Relaxed structures from a DFT study of these cases:
- C on Ga's site with added H near the interface of Al2O3 on GaN(0001)
- C on Ga's site near the interface of Al2O3 on GaN(0001)

They can include metastable forms and reference structures, such as a clean host or a free molecule. Learned potentials proposed many of the starting structures, and made any amorphous part.

A periodic cell (Al52CGa74H4N75O79, charge +3), relaxed in r2SCAN:
285
Lattice="11.4785 0 0 -0.4415 11.47 0 -0.3313 -0.3754 23.6772" pbc="T T T"
N 0.793 10.102 0.023
N 8.732 2.464 0.121
N 2.521 4.007 0.076
N 10.945 4.789 0.123
N 7.852 5.501 0.061
N 6.531 0.177 0.238
N 0.332 1.69 0.198
N 4.744 6.267 0.181
N 1.691 7.055 0.225
N 6.959 8.556 0.164
N 3.9 9.369 0.193
N 10.028 7.832 0.285
N 9.149 10.894 0.291
Ga 5.15 1.489 0.67
Ga 2.156 2.201 0.692
Ga 7.345 3.743 0.674
Ga 4.303 4.472 0.745
Ga 0.341 8.356 0.729
Ga 2.541 10.633 0.721
Ga 8.29 0.74 0.841
Ga 10.469 3.01 0.758
Ga 1.218 5.241 0.775
Ga 9.567 6.003 0.784
Ga 6.547 6.754 0.772
Ga 3.48 7.579 0.8
Ga 5.666 9.833 0.817
Ga 10.961 11.34 0.777
Ga 8.677 9.091 0.869
N 5.174 1.442 2.678
N 2.106 2.212 2.68
N 10.504 2.965 2.725
N 7.395 3.738 2.692
N 4.297 4.497 2.72
N 1.22 5.28 2.75
N 6.52 6.792 2.746
N 0.357 8.329 2.667
N 2.533 10.617 2.723
N 8.285 0.694 2.777
N 9.619 6.024 2.77
N 3.421 7.57 2.765
N 8.74 9.085 2.821
N 5.657 9.854 2.767
N 10.96 11.361 2.75
Ga 3.42 0.94 3.338
Ga 5.633 3.22 3.328
Ga 1.648 7.069 3.296
Ga 10.095 7.812 3.278
Ga 0.789 10.076 3.306
Ga 6.504 0.191 3.36
Ga 0.356 1.69 3.353
Ga 8.723 2.487 3.363
Ga 2.542 3.986 3.356
Ga 10.938 4.737 3.372
Ga 7.837 5.509 3.357
Ga 4.75 6.275 3.354
Ga 6.965 8.566 3.399
Ga 3.882 9.363 3.355
Ga 9.172 10.893 3.38
N 6.514 0.184 5.314
N 3.367 0.892 5.307
N 0.355 1.612 5.32
N 8.739 2.473 5.324
N 5.628 3.237 5.297
N 2.495 4.045 5.325
N 10.939 4.721 5.331
N 7.89 5.571 5.318
N 4.692 6.329 5.316
N 7.045 8.582 5.349
N 3.891 9.361 5.311
N 9.181 10.885 5.332
N 1.367 7.331 5.368
N 10.469 7.921 5.37
N 0.688 9.692 5.37
C 0.345 8.315 5.482
Ga 5.165 1.439 5.94
Ga 7.413 3.756 5.945
Ga 4.293 4.517 5.928
Ga 6.516 6.811 5.949
Ga 8.277 0.692 5.959
Ga 2.085 2.21 5.977
Ga 10.51 2.921 5.981
Ga 1.156 5.309 6.006
Ga 9.682 6.026 5.973
Ga 3.372 7.632 5.962
Ga 8.827 9.117 5.981
Ga 5.672 9.87 5.956
Ga 2.539 10.555 5.98
Ga 10.926 11.304 6.003
N -0.063 -0.112 7.938
N 8.299 0.66 7.909
N 5.17 1.443 7.882
N 2.093 2.203 7.929
N 10.525 2.948 7.936
N 7.419 3.739 7.889
N 4.309 4.511 7.864
N 9.615 6.03 7.905
N 6.534 6.812 7.885
N 3.4 7.569 7.889
N 8.779 9.076 7.911
N 5.63 9.873 7.897
N 2.519 10.617 7.91
N 1.215 5.279 7.951
N 0.342 8.312 8.181
Ga 6.511 0.199 8.548
Ga 8.738 2.449 8.538
Ga 5.636 3.231 8.492
Ga 2.572 3.979 8.544
Ga 4.763 6.297 8.485
Ga 6.982 8.609 8.51
Ga 3.863 9.355 8.546
Ga 3.421 0.929 8.577
Ga 0.352 1.664 8.631
Ga 10.908 4.744 8.593
Ga 7.841 5.526 8.552
Ga 1.675 7.053 8.63
Ga 10.059 7.781 8.61
Ga 0.792 10.087 8.638
Ga 9.197 10.872 8.58
N 5.637 3.25 10.411
N 4.791 6.32 10.4
N 6.999 8.665 10.434
N 6.496 0.245 10.489
N 3.402 0.914 10.524
N 8.748 2.44 10.471
N 2.605 3.966 10.495
N 7.825 5.528 10.508
N 3.859 9.368 10.472
N 9.233 10.874 10.522
N 0.35 1.625 10.617
N 10.883 4.736 10.551
N 1.717 7.011 10.605
N 10.066 7.74 10.567
N 0.81 10.016 10.61
Ga 7.393 3.717 11.047
Ga 1.234 5.201 11.033
Ga 4.381 4.554 11.071
Ga 6.519 6.864 11.078
Ga 3.503 7.581 11.113
Ga 8.764 9.113 11.115
Ga 5.637 9.92 11.066
Ga 8.276 0.671 11.169
Ga 5.146 1.521 11.163
Ga 2.13 2.205 11.212
Ga 10.478 2.922 11.158
Ga 2.553 10.608 11.232
Ga 9.538 6 11.308
Ga 0.347 8.224 11.285
Ga -0.514 11.284 11.326
H 8.357 0.544 12.704
O 1.101 5.021 12.848
O 6.612 7.389 12.828
O 4.792 1.941 12.923
O 7.324 3.351 12.855
O 4.795 4.781 12.898
O 3.915 7.51 12.893
O 9.096 8.951 12.922
O 5.351 10 12.87
O 1.836 2.445 13.035
O 10.395 3.003 13.075
O 9.05 6.115 13.143
O -0.228 10.711 13.094
O 2.572 10.822 13.095
O 0.237 7.843 13.168
Al 5.609 3.304 13.742
Al 8.161 7.66 13.688
Al 0.507 3.588 13.806
Al 5.323 8.386 13.819
Al 8.723 2.911 13.895
Al 4.056 6.062 13.92
Al 4.181 10.894 13.944
Al 0.856 6.374 13.96
Al 10.589 9.187 14.108
Al 1.155 11.134 14.341
Al 2.847 2.394 14.52
O 8.658 1.317 14.715
O -0.27 5.222 14.84
O 2.456 6.189 14.751
O 6.981 8.624 14.849
Al 9.362 5.728 14.936
O 5.542 0.488 14.997
O 4.128 3.595 14.976
O 4.281 9.427 14.974
O 5.106 6.856 15.062
O 9.655 7.628 15.099
O 3.054 0.732 15.204
O 0.427 0.772 15.193
O 6.673 2.981 15.205
O 8.984 4.016 15.191
O 0.709 9.599 15.229
O 9.448 10.254 15.207
O 1.374 3.135 15.349
Al 10.151 0.514 15.375
Al 7.034 1.176 15.584
O 7.551 5.954 15.652
Al 7.965 9.65 15.943
Al 6.514 7.324 16.138
Al 7.46 4.231 16.282
Al 4.509 0.851 16.496
Al 2.455 6.519 16.492
Al 0.632 2.008 16.645
Al -0.118 5.119 16.648
O 7.263 11.108 16.555
Al 4.328 3.972 16.71
Al 4.095 9.179 16.666
O 10.318 1.516 16.815
O 0.752 6.609 16.819
O 2.628 8.231 16.844
Al 0.971 9.027 16.884
O 9.754 5.834 16.968
Al 9.613 7.616 17.034
O 7.969 8.283 17.085
O 6.154 1.457 17.196
O 3.807 2.374 17.261
O 5.909 4.537 17.342
O 3.202 5.213 17.41
O 5.34 8.065 17.355
O 10.749 8.915 17.434
O 0.071 3.615 17.519
O 3.988 10.771 17.464
O 8.492 3.839 17.775
Al 9.515 2.46 18.036
Al 7.132 0.372 18.076
O 1.519 1.414 18.127
O 1.544 9.84 18.464
Al 9.053 5.367 18.705
O 8.481 1.183 18.766
Al 3.27 2.315 18.943
O 9.685 7.22 19.012
Al 5.068 7.683 19.065
Al 10.268 9.33 19.109
Al 1.532 -0.025 19.19
Al 5.878 4.64 19.165
O 5.903 10.803 19.258
O -0.634 11.042 19.297
Al 0.306 3.478 19.384
O 2.138 3.679 19.391
Al 2.915 5.33 19.374
O 4.638 6.014 19.42
O 1.648 6.647 19.441
O 3.744 8.819 19.444
O 8.681 10.132 19.389
Al 4.091 10.661 19.364
O 10.548 2.215 19.487
O 10.687 4.961 19.487
O 3.391 0.608 19.606
Al 1.936 8.451 19.648
Al 9.859 0.515 19.688
O 4.804 3.272 19.658
O 7.512 5.209 19.705
Al -0.212 6.678 19.833
Al 7.105 9.696 19.875
O 6.488 8.102 19.951
O 0.098 8.519 20.088
O 1.574 -0.275 21.133
O 0.52 3.612 21.324
O 3.025 5.158 21.313
O 3.976 10.631 21.339
O 9.323 0.645 21.426
O 6.712 2.075 21.368
Al 5.222 2.944 21.52
O 2.028 8.647 21.476
O 3.411 2.292 21.571
O 8.94 3.862 21.591
O 5.789 4.766 21.558
Al 7.58 5.131 21.628
O 10.778 6.331 21.576
Al 3.161 0.464 21.659
O 8 6.915 21.735
Al 0.465 9.599 21.737
O 7.226 9.764 21.653
Al 2.227 3.645 21.839
O 4.822 7.644 21.764
O 10.016 9.268 21.762
Al 8.335 2.138 21.899
Al 10.592 4.524 21.89
Al 6.617 8.072 21.882
Al 4.468 5.899 21.983
Al 3.656 9.007 21.996
Al 9.605 7.532 22.125
Al 8.753 10.486 22.136
H 6.228 -0.223 22.893
H -0.02 1.295 22.852
H 1.386 6.684 22.881
N 3.085 0.516 23.66
N 5.256 2.866 23.674

A periodic cell (Al52CGa74H4N75O79, charge +3), relaxed in r2SCAN:
285
Lattice="11.4785 0 0 -0.4415 11.47 0 -0.3313 -0.3754 23.6772" pbc="T T T"
N 5.603 3.226 0.001
N 8.739 2.455 0.128
N 2.534 3.985 0.062
N 10.947 4.779 0.126
N 7.877 5.494 0.075
N 0.8 10.074 0.056
N 6.54 0.167 0.245
N 0.334 1.666 0.214
N 4.765 6.25 0.174
N 1.7 7.042 0.235
N 6.978 8.55 0.178
N 3.907 9.363 0.196
N 10.052 7.827 0.314
N 9.159 10.883 0.314
Ga 5.154 1.474 0.675
Ga 2.16 2.182 0.689
Ga 7.356 3.739 0.682
Ga 4.309 4.46 0.735
Ga 10.477 3.001 0.763
Ga 1.228 5.222 0.767
Ga 9.589 6.008 0.82
Ga 6.564 6.746 0.773
Ga 3.495 7.565 0.794
Ga 0.361 8.334 0.804
Ga 5.672 9.822 0.822
Ga 2.538 10.611 0.754
Ga 10.974 11.313 0.818
Ga 8.298 0.73 0.852
Ga 8.698 9.076 0.906
N 5.173 1.423 2.683
N 2.114 2.173 2.674
N 10.51 2.954 2.729
N 7.409 3.735 2.699
N 4.316 4.473 2.708
N 1.244 5.221 2.714
N 6.553 6.78 2.742
N 3.471 7.542 2.734
N 8.285 0.689 2.787
N 9.652 6.045 2.815
N 0.403 8.278 2.752
N 5.661 9.843 2.771
N 2.508 10.578 2.766
N 10.969 11.328 2.792
N 8.764 9.072 2.859
Ga 3.42 0.902 3.349
Ga 5.649 3.2 3.329
Ga 2.562 3.943 3.344
Ga 4.787 6.251 3.343
Ga 6.505 0.176 3.367
Ga 0.361 1.674 3.354
Ga 8.732 2.481 3.372
Ga 10.966 4.729 3.376
Ga 7.869 5.504 3.372
Ga 1.719 6.989 3.37
Ga 10.144 7.829 3.416
Ga 6.974 8.556 3.401
Ga 3.883 9.33 3.36
Ga 0.769 10.018 3.433
Ga 9.17 10.889 3.402
N 6.501 0.176 5.318
N 3.369 0.85 5.315
N 0.345 1.653 5.321
N 8.74 2.48 5.33
N 5.653 3.208 5.295
N 2.56 3.925 5.306
N 10.961 4.742 5.334
N 7.925 5.566 5.329
N 4.807 6.264 5.299
N 1.818 6.881 5.259
N 6.996 8.585 5.35
N 3.862 9.332 5.315
N 9.151 10.909 5.353
N 10.378 8.002 5.509
N 0.596 9.778 5.514
Ga 5.155 1.426 5.95
Ga 4.319 4.487 5.92
Ga 3.449 7.543 5.929
Ga 11.308 -0.059 6.037
Ga 8.249 0.714 5.975
Ga 2.094 2.166 5.99
Ga 10.504 2.958 5.987
Ga 7.42 3.761 5.957
Ga 1.243 5.231 5.969
Ga 9.7 6.043 6.008
Ga 6.556 6.799 5.965
Ga 8.708 9.169 6.016
Ga 5.628 9.869 5.962
Ga 2.517 10.532 6.014
C -0.026 8.668 6.158
N 0.209 8.438 7.529
N 8.271 0.684 7.919
N 5.154 1.452 7.887
N 2.078 2.202 7.937
N 10.507 2.96 7.939
N 7.406 3.751 7.899
N 4.303 4.515 7.857
N 1.195 5.263 7.928
N 9.603 6.029 7.921
N 6.531 6.823 7.897
N 3.416 7.587 7.869
N 8.729 9.118 7.932
N 5.614 9.888 7.9
N 2.514 10.624 7.925
N -0.11 -0.071 7.957
Ga 5.625 3.235 8.506
Ga 2.569 3.98 8.543
Ga 4.76 6.296 8.49
Ga 1.689 7.035 8.479
Ga 10.011 7.8 8.544
Ga 6.944 8.623 8.538
Ga 3.857 9.366 8.549
Ga 6.491 0.211 8.566
Ga 3.412 0.939 8.592
Ga 8.723 2.463 8.557
Ga 10.893 4.747 8.595
Ga 7.825 5.532 8.572
Ga 0.768 10.125 8.572
Ga 9.159 10.906 8.613
Ga 0.334 1.691 8.655
N 5.621 3.258 10.424
N 4.764 6.327 10.4
N 6.474 0.259 10.501
N 3.384 0.927 10.529
N 8.734 2.458 10.485
N 2.589 3.989 10.487
N 10.863 4.752 10.546
N 7.803 5.546 10.518
N 1.661 7.059 10.45
N 10.069 7.773 10.478
N 6.971 8.677 10.452
N 3.841 9.382 10.466
N 0.775 10.008 10.514
N 9.201 10.898 10.537
N 0.334 1.64 10.625
Ga 1.211 5.236 10.984
Ga 7.381 3.73 11.059
Ga 4.366 4.562 11.076
Ga 6.49 6.877 11.087
Ga 3.466 7.598 11.069
Ga 8.757 9.118 11.096
Ga 5.614 9.937 11.084
Ga 8.257 0.685 11.196
Ga 5.128 1.528 11.178
Ga 2.113 2.224 11.201
Ga 10.466 2.937 11.167
Ga 0.32 8.245 11.241
Ga 2.517 10.611 11.199
Ga 9.527 6.035 11.275
Ga -0.522 11.276 11.307
H 8.298 0.589 12.728
O 1.113 5.058 12.808
O 6.567 7.407 12.835
O 4.764 1.944 12.946
O 7.316 3.358 12.866
O 4.79 4.789 12.9
O 3.862 7.517 12.862
O 9.078 8.949 12.903
O 5.298 10.034 12.878
O 1.84 2.473 13.018
O 10.404 3.025 13.08
O 9.036 6.142 13.116
O 0.229 7.846 13.112
O -0.246 10.7 13.076
O 2.527 10.819 13.06
Al 8.128 7.678 13.672
Al 5.608 3.31 13.752
Al 0.529 3.615 13.791
Al 5.276 8.425 13.814
Al 8.73 2.919 13.896
Al 4.044 6.082 13.9
Al 0.861 6.398 13.932
Al 4.121 10.954 13.961
Al 10.564 9.193 14.082
Al 1.13 11.101 14.314
Al 2.872 2.379 14.485
O 8.678 1.337 14.735
O 2.449 6.191 14.743
O -0.256 5.242 14.821
O 6.962 8.65 14.844
Al 9.362 5.751 14.907
O 5.573 0.489 15.006
O 4.135 3.592 14.976
O 4.236 9.457 14.971
O 5.077 6.891 15.051
O 9.65 7.637 15.085
O 3.107 0.702 15.152
O 0.454 0.753 15.213
O 6.679 2.988 15.213
O 8.984 4.044 15.176
O 0.698 9.564 15.208
O 9.444 10.263 15.201
O 1.395 3.126 15.328
Al 10.17 0.519 15.382
Al 7.055 1.188 15.594
O 7.538 5.973 15.636
Al 7.963 9.664 15.935
Al 6.502 7.343 16.122
Al 7.465 4.249 16.272
Al 4.54 0.852 16.497
Al 2.463 6.522 16.483
Al 0.651 2.023 16.638
Al -0.113 5.145 16.635
O 7.28 11.119 16.568
Al 4.328 3.969 16.706
Al 4.091 9.19 16.664
O 10.339 1.54 16.813
O 0.753 6.647 16.803
O 2.639 8.228 16.847
Al 0.961 8.982 16.867
O 9.755 5.845 16.956
Al 9.601 7.626 17.024
O 7.962 8.293 17.075
O 6.169 1.466 17.209
O 3.812 2.367 17.254
O 5.909 4.544 17.337
O 3.198 5.211 17.408
O 5.34 8.076 17.354
O 10.739 8.919 17.43
O 0.117 3.646 17.508
O 4 10.777 17.473
O 8.499 3.845 17.765
Al 9.508 2.457 18.036
Al 7.139 0.371 18.086
O 1.536 1.421 18.13
O 1.539 9.825 18.456
Al 9.059 5.374 18.698
O 8.489 1.183 18.778
Al 3.26 2.3 18.929
O 9.682 7.217 19.009
Al 5.075 7.687 19.063
Al 10.279 9.336 19.104
Al 1.543 -0.036 19.182
Al 5.884 4.638 19.157
O 5.913 10.802 19.268
O -0.624 11.049 19.293
Al 0.312 3.488 19.374
O 2.149 3.674 19.406
Al 2.919 5.331 19.372
O 4.644 6.015 19.421
O 1.646 6.643 19.44
O 8.695 10.133 19.405
Al 4.102 10.657 19.37
O 10.556 2.223 19.476
O 10.688 4.962 19.485
O 3.748 8.817 19.453
O 3.389 0.596 19.61
Al 1.936 8.448 19.647
Al 9.872 0.519 19.696
O 4.812 3.266 19.654
O 7.519 5.207 19.703
Al -0.218 6.679 19.836
Al 7.117 9.695 19.886
O 6.495 8.102 19.957
O 0.095 8.517 20.093
O 1.578 -0.292 21.144
O 0.522 3.611 21.322
O 3.037 5.154 21.312
O 3.985 10.626 21.344
O 9.339 0.642 21.438
O 6.716 2.056 21.377
Al 5.228 2.934 21.504
O 2.032 8.633 21.48
O 3.423 2.277 21.576
O 8.943 3.852 21.591
O 5.804 4.754 21.561
Al 7.594 5.128 21.623
O 10.782 6.325 21.583
Al 3.164 0.45 21.664
O 8.015 6.912 21.749
O 7.241 9.761 21.664
Al 2.235 3.635 21.82
O 4.836 7.64 21.775
O 10.031 9.262 21.789
Al 0.472 9.583 21.758
Al 8.341 2.13 21.904
Al 10.595 4.518 21.894
Al 6.632 8.07 21.891
Al 4.483 5.892 21.974
Al 3.662 9.001 21.997
Al 9.621 7.527 22.153
Al 8.769 10.48 22.153
H 6.236 -0.231 22.899
H -0.027 1.254 22.869
H 1.37 6.695 22.891
N 3.091 0.492 23.672

A periodic cell (Al52CGa74H4N75O79, net moment 1 μB), relaxed in r2SCAN:
285
Lattice="11.4785 0 0 -0.4415 11.47 0 -0.3313 -0.3754 23.6772" pbc="T T T"
N 0.797 10.092 0.032
N 8.742 2.458 0.117
N 2.521 4.011 0.095
N 10.956 4.79 0.149
N 7.867 5.502 0.056
N 6.539 0.174 0.239
N 0.337 1.68 0.211
N 4.744 6.27 0.186
N 1.69 7.059 0.246
N 6.971 8.555 0.167
N 3.902 9.366 0.211
N 10.045 7.83 0.287
N 9.162 10.885 0.304
Ga 5.158 1.487 0.681
Ga 2.159 2.197 0.714
Ga 7.355 3.741 0.683
Ga 10.476 3.006 0.778
Ga 4.312 4.469 0.761
Ga 1.227 5.252 0.826
Ga 9.578 6.013 0.825
Ga 6.554 6.751 0.785
Ga 3.474 7.573 0.841
Ga 0.346 8.356 0.795
Ga 5.675 9.828 0.836
Ga 2.537 10.627 0.763
Ga 10.976 11.326 0.821
Ga 8.301 0.733 0.855
Ga 8.696 9.075 0.906
N 5.178 1.442 2.675
N 2.11 2.212 2.687
N 10.507 2.964 2.732
N 7.398 3.738 2.687
N 4.303 4.495 2.723
N 6.522 6.79 2.747
N 0.357 8.331 2.718
N 2.519 10.611 2.748
N 8.29 0.692 2.783
N 1.226 5.295 2.782
N 9.625 6.04 2.794
N 3.408 7.566 2.792
N 8.753 9.074 2.845
N 5.66 9.852 2.774
N 10.972 11.347 2.779
Ga 5.637 3.219 3.341
Ga 6.507 0.189 3.373
Ga 3.421 0.935 3.354
Ga 0.359 1.683 3.37
Ga 8.725 2.487 3.376
Ga 2.545 3.99 3.372
Ga 10.941 4.74 3.393
Ga 7.843 5.511 3.372
Ga 4.749 6.277 3.37
Ga 1.628 7.09 3.431
Ga 10.126 7.819 3.426
Ga 6.972 8.564 3.416
Ga 3.879 9.361 3.377
Ga 0.785 10.047 3.442
Ga 9.178 10.886 3.404
N 6.515 0.184 5.32
N 3.379 0.898 5.315
N 0.355 1.623 5.329
N 8.737 2.472 5.331
N 5.634 3.232 5.303
N 2.507 4.033 5.333
N 10.939 4.724 5.343
N 7.882 5.562 5.326
N 4.705 6.318 5.324
N 3.889 9.36 5.325
N 9.181 10.884 5.347
N 7.034 8.581 5.359
N 1.409 7.288 5.456
N 10.409 7.902 5.455
N 0.703 9.753 5.46
Ga 4.3 4.511 5.936
Ga 8.281 0.687 5.97
Ga 5.168 1.438 5.952
Ga 2.09 2.209 5.982
Ga 10.511 2.926 5.986
Ga 7.414 3.754 5.957
Ga 1.172 5.313 6.004
Ga 9.675 6.04 5.98
Ga 6.518 6.807 5.958
Ga 3.373 7.616 5.966
C 0.345 8.314 5.974
Ga 8.824 9.102 5.99
Ga 5.667 9.868 5.965
Ga 2.526 10.562 5.987
Ga 10.941 11.305 6.008
N 0.344 8.311 7.566
N -0.08 -0.104 7.944
N 8.287 0.67 7.919
N 5.168 1.45 7.896
N 2.091 2.203 7.936
N 10.515 2.942 7.942
N 7.411 3.742 7.905
N 4.308 4.513 7.874
N 9.608 6.016 7.91
N 6.532 6.816 7.897
N 3.42 7.582 7.895
N 8.769 9.094 7.921
N 5.637 9.883 7.906
N 2.534 10.623 7.916
N 1.204 5.262 7.954
Ga 8.731 2.452 8.549
Ga 5.63 3.234 8.508
Ga 2.567 3.981 8.541
Ga 4.76 6.3 8.487
Ga 1.657 7.068 8.488
Ga 10.084 7.792 8.499
Ga 6.978 8.615 8.515
Ga 3.872 9.366 8.543
Ga 0.785 10.06 8.524
Ga 6.507 0.206 8.563
Ga 3.417 0.934 8.579
Ga 0.348 1.664 8.63
Ga 10.897 4.736 8.585
Ga 7.836 5.531 8.555
Ga 9.185 10.886 8.584
N 5.627 3.254 10.436
N 4.772 6.323 10.406
N 6.99 8.668 10.442
N 6.482 0.254 10.509
N 3.394 0.923 10.531
N 8.737 2.452 10.485
N 2.596 3.979 10.498
N 7.811 5.539 10.515
N 1.678 7.043 10.485
N 10.092 7.76 10.467
N 3.857 9.376 10.473
N 0.793 9.994 10.503
N 9.211 10.889 10.52
N 0.343 1.627 10.62
N 10.871 4.739 10.55
Ga 1.219 5.227 10.979
Ga 10.475 2.922 11.145
Ga 7.39 3.723 11.051
Ga 4.371 4.56 11.069
Ga 6.502 6.872 11.062
Ga 3.474 7.588 11.065
Ga 8.783 9.103 11.059
Ga 5.633 9.926 11.066
Ga 8.275 0.669 11.184
Ga 5.136 1.522 11.175
Ga 2.118 2.214 11.191
Ga 9.538 6.028 11.25
Ga 0.338 8.235 11.23
Ga 2.527 10.605 11.179
Ga -0.507 11.257 11.267
H 8.308 0.604 12.717
O 1.113 5.039 12.817
O 6.564 7.394 12.825
O 7.315 3.368 12.875
O 4.774 4.786 12.912
O 3.857 7.511 12.874
O 9.082 8.945 12.889
O 5.319 10.009 12.877
O 4.767 1.946 12.955
O 1.84 2.458 13.028
O 10.403 3.006 13.081
O 9.028 6.139 13.116
O 0.227 7.849 13.135
O -0.238 10.686 13.06
O 2.545 10.832 13.064
Al 8.127 7.676 13.641
Al 5.606 3.317 13.746
Al 0.525 3.594 13.78
Al 5.276 8.397 13.798
Al 8.734 2.909 13.881
Al 4.023 6.075 13.908
Al 0.844 6.382 13.924
Al 4.146 10.919 13.94
Al 10.568 9.19 14.049
Al 1.129 11.125 14.279
Al 2.87 2.392 14.493
O 8.663 1.339 14.749
O -0.281 5.239 14.818
O 2.426 6.199 14.76
O 6.965 8.631 14.839
Al 9.344 5.746 14.896
O 5.553 0.471 15.008
O 4.126 3.602 14.991
O 5.075 6.875 15.05
O 4.234 9.434 14.968
O 9.658 7.629 15.088
O 3.073 0.73 15.188
O 0.428 0.775 15.155
O 6.656 2.982 15.226
O 8.981 4.028 15.176
O 0.712 9.617 15.217
O 9.442 10.247 15.188
O 1.378 3.136 15.344
Al 10.153 0.502 15.357
Al 7.036 1.18 15.59
O 7.525 5.949 15.638
Al 7.964 9.646 15.928
Al 6.5 7.327 16.112
Al 7.467 4.229 16.283
Al 4.516 0.843 16.496
Al 2.419 6.493 16.509
Al 0.638 1.974 16.619
Al -0.163 5.069 16.627
O 7.27 11.1 16.558
Al 4.346 3.967 16.719
Al 4.068 9.165 16.659
O 10.34 1.438 16.832
O 2.587 8.219 16.844
O 0.744 6.499 16.908
Al 0.977 9.106 16.882
O 9.726 5.833 16.952
Al 9.624 7.618 17.01
O 7.973 8.277 17.068
O 6.159 1.443 17.208
O 3.822 2.368 17.273
O 5.331 8.062 17.344
O 5.925 4.529 17.364
O 3.232 5.216 17.413
O 10.767 8.913 17.428
O -0.008 3.554 17.497
O 3.983 10.759 17.461
O 8.511 3.821 17.767
Al 9.576 2.462 18.017
Al 7.158 0.37 18.079
O 1.521 1.39 18.102
O 1.557 9.86 18.47
Al 9.06 5.365 18.691
O 8.505 1.194 18.757
Al 3.295 2.322 18.958
O 9.697 7.233 19
Al 5.074 7.685 19.059
Al 10.266 9.306 19.113
Al 1.532 -0.018 19.202
Al 5.891 4.642 19.191
O 2.132 3.68 19.346
O 5.91 10.807 19.258
O -0.631 11.024 19.308
Al 0.309 3.483 19.386
O 10.71 4.97 19.433
Al 2.931 5.323 19.377
O 4.651 6.018 19.42
O 3.748 8.82 19.422
O 8.678 10.126 19.359
Al 4.094 10.66 19.363
O 10.574 2.202 19.501
O 1.678 6.647 19.464
O 3.397 0.611 19.604
Al 9.865 0.508 19.685
O 4.803 3.28 19.671
O 7.535 5.206 19.706
Al 1.946 8.452 19.65
Al -0.195 6.671 19.814
O 6.492 8.105 19.946
Al 7.111 9.697 19.879
O 0.114 8.509 20.078
O 1.579 -0.274 21.136
O 6.733 2.098 21.347
O 0.535 3.639 21.317
O 3.047 5.138 21.309
O 3.976 10.625 21.335
O 9.324 0.631 21.421
O 5.804 4.779 21.546
O 2.04 8.656 21.474
O 3.402 2.291 21.566
Al 5.236 2.947 21.557
O 8.966 3.862 21.592
O 10.779 6.318 21.557
O 7.244 9.762 21.65
Al 3.162 0.462 21.683
Al 7.601 5.133 21.653
O 8.014 6.921 21.728
O 10.025 9.264 21.745
O 4.827 7.649 21.761
Al 0.475 9.598 21.76
Al 8.348 2.137 21.905
Al 2.232 3.648 21.881
Al 10.609 4.524 21.94
Al 6.629 8.073 21.899
Al 4.475 5.901 21.999
Al 3.66 9.009 22.028
Al 9.623 7.526 22.138
Al 8.768 10.48 22.158
H 6.241 -0.231 22.895
H -0.017 1.271 22.866
H 1.375 6.692 22.902
N 3.089 0.509 23.665
N 5.26 2.868 23.657
